## TiN(100) (clean surface), reaction triazole → C2H2N3* + H* (by N-H scission, on the surface's metal atoms; triazole = 1,2,4-triazole), 1.16 nm² slab cell, gas phase at 10 Pa
transition-state theory on r²SCAN+rVV10 results
remark: this method missed its lab check on sticking probabilities; assumes that the H is carried off; with estimated vibrations
log10 of the net rate per site in s⁻¹ at 150 °C, ignoring competing reactions: 2.0
log10 of the net rate per site in s⁻¹ at 250 °C, ignoring competing reactions: 2.0
log10 of the net rate per site in s⁻¹ at 350 °C, ignoring competing reactions: 1.7
log10 of the net rate per site in s⁻¹ at 450 °C, ignoring competing reactions: 1.5